DFT results

| formula | space group | case | method | remark | result |
|---|---|---|---|---|---|
| theta-Al₂O₃ | C2/m | Hf_Al–Hf_Al center, charge +1, spin 1/2, on the Al site with 6 O at a mean 1.93 Å and the Al site with 6 O at a mean 1.93 Å, about Cs symmetry, nucleus: Hf with 6 O at 2.02 to 2.15 Å, part of the defect and with the most spin, mean of 2 alike | DD-PBE0 on HSE06 geometries | - | net spin on the atom (in its Voronoi cell) 0.345 electrons |
| Si | - | W_Si, charge -1, spin 1/2, about D2d symmetry, nucleus: Si with 3 Si at 2.35 to 2.36 Å and 1 W at 2.41 Å, 2.41 Å from the atom with the most spin, mean of 4 alike | DD-PBE0 on HSE06 geometries | - | net spin on the atom (in its Voronoi cell) 0.020 electrons |
| rutile TiO2 | P42/mnm | Ta on Ti's site, charge 0, spin 1/2, about C2v symmetry, nucleus: Ti with 6 O at 2.00 to 2.03 Å, with the most spin | r2SCAN on HSE06 geometries | the defect's images may have set the spin's place | net spin on the atom (in its Voronoi cell) 0.483 electrons |
| 4H-SiC | P63mc | S on C's site next to interstitial C, 4H polytype, charge +1, spin 1/2, on the hexagonal site of C, about C1 symmetry, nucleus: Si with 4 C at 1.86 to 1.89 Å, 2.25 Å from the atom with the most spin | DD-PBE0 on HSE06 geometries | - | net spin on the atom (in its Voronoi cell) 0.030 electrons |
| wurtzite AlN | P63mc | Y on Al's site next to a vacancy of N, charge +2, spin 1/2, about Cs symmetry, nucleus: Y with 4 N at 2.14 to 2.83 Å, part of the defect, 3.16 Å from the atom with the most spin | DD-PBE0 on HSE06 geometries | - | net spin on the atom (in its Voronoi cell) 0.205 electrons |
| rutile SnO2 | P42/mnm | Zn on Sn's site next to a vacancy of O, charge +1, spin 1/2, about Cs symmetry, nucleus: Sn with 6 O at 1.99 to 2.17 Å, 2.17 Å from the atom with the most spin | DD-PBE0 on HSE06 geometries | - | net spin on the atom (in its Voronoi cell) -0.006 electrons |
| ordered Hf₀.₅Zr₀.₅O₂ | Pc | W_Hf–La_Hf center, polar orthorhombic phase, Hf and Zr in alternate (001) planes, charge -2, spin 3/2, about C1 symmetry, nucleus: La with 8 O at 2.23 to 3.00 Å, part of the defect, 3.44 Å from the atom with the most spin | DD-PBE0 on HSE06 geometries | - | net spin on the atom (in its Voronoi cell) 0.006 electrons |
| HfSiO₄ | I4₁/amd | V_O–Y_Hf center, charge 0, spin 1/2, about Cs symmetry, nucleus: Hf with 7 O at 2.06 to 2.24 Å, 3.14 Å from the atom with the most spin | DD-PBE0 on HSE06 geometries | this charge is never the stable one | net spin on the atom (in its Voronoi cell) 0.039 electrons |
| monoclinic HfO₂ | - | V_O–W_Hf center, charge -2, spin 1, on the O site with 3 Hf at a mean 2.08 Å, about C1 symmetry, nucleus: Hf with 6 O at 2.07 to 2.40 Å and 1 W at 2.77 Å, 2.77 Å from the atom with the most spin | PBEsol on HSE06 geometries | the ground state is unsure | net spin on the atom (in its Voronoi cell) 0.126 electrons |
| C-type Y₂O₃ | - | Cu_Y, charge -1, spin 1/2, on the Y site with 6 O at a mean 2.28 Å, about C1 symmetry, nucleus: Y with 6 O at 2.24 to 2.37 Å, 4.06 Å from the atom with the most spin | DD-PBE0 on HSE06 geometries | - | net spin on the atom (in its Voronoi cell) 0.002 electrons |
| monoclinic ZrO2 | P21/c | Ti on Zr's site next to interstitial F, charge -2, spin 1/2, about C1 symmetry, nucleus: F with 3 Zr at 2.21 to 2.38 Å and 5 O at 2.30 to 2.53 Å, part of the defect, 3.26 Å from the atom with the most spin | HSE06 | - | net spin on the atom (in its Voronoi cell) 0.003 electrons; net p spin on the atom (in its PAW sphere) 0.001 electrons |
| zincblende Si₀.₅Ge₀.₅ | F4̄3m | Crᵢ, an ordered alloy, charge +1, spin 5/2, about Td symmetry, nucleus: Si with 4 Ge at 2.39 to 2.47 Å and 1 Cr at 2.51 Å, 2.51 Å from the atom with the most spin, mean of 4 alike | PBEsol on HSE06 geometries | - | net spin on the atom (in its Voronoi cell) 0.109 electrons |
| Ge | - | Cd_Ge, at the measured lattice, charge -1, spin 1/2, about Cs symmetry, nucleus: Ge with 4 Ge at 2.43 to 2.46 Å, 6.28 Å from the atom with the most spin | r2SCAN on HSE06 geometries | probably depends on the cell's size; sensitive to the k-mesh | net spin on the atom (in its Voronoi cell) 0.014 electrons |
| hexagonal La2O3 | P-3m1 | Co on La's site, charge -1, spin 3/2, about C3v symmetry, nucleus: La with 7 O at 2.37 to 2.84 Å, 3.92 Å from the atom with the most spin, mean of 6 alike | HSE06 | - | net spin on the atom (in its Voronoi cell) 0.003 electrons; net d spin on the atom (in its PAW sphere) 0.001 electrons; net f spin on the atom (in its PAW sphere) 0.001 electrons |
| C | Fd3̄m | Hf_C, charge -1, spin 1/2, about D2d symmetry, nucleus: C with 4 C at 1.54 to 1.55 Å, 4.37 Å from the atom with the most spin, mean of 8 alike | r2SCAN on HSE06 geometries | - | net spin on the atom (in its Voronoi cell) 0.005 electrons |
| Si2N2O | Cmc21 | Co on Si's site, charge -1, spin 2, about C1 symmetry, nucleus: Si with 1 O at 1.63 Å and 3 N at 1.68 to 1.74 Å, 2.96 Å from the atom with the most spin | HSE06 | - | net spin on the atom (in its Voronoi cell) 0.014 electrons; net s spin on the atom (in its PAW sphere) 0.001 electrons; net p spin on the atom (in its PAW sphere) 0.003 electrons; net d spin on the atom (in its PAW sphere) 0.006 electrons |